- Sc2ZrN3 (10-10) surface (P-3m1, #164), film thickness 11.0 Å: PBEsol density of states within about 0.2 eV of the Fermi energy 0.273 states/eV per atom
- SrScIn, (100) film, about 7 Å thick (on the ordered crystal's own axes), with Sn for the outermost In: TM density of states within about 0.2 eV of the Fermi energy 1.119 states/eV per atom
- CaPtGeSi2 (100) surface (I4mm, #107), film thickness 8.5 Å: LDA (remark: doubtful) density of states within about 0.2 eV of the Fermi energy 0.356 states/eV per atom
- TaSn2 (11-20) surface (P6_222, #180), film thickness 6.2 Å: HSE06 density of states within about 0.2 eV of the Fermi energy 0.676 states/eV per atom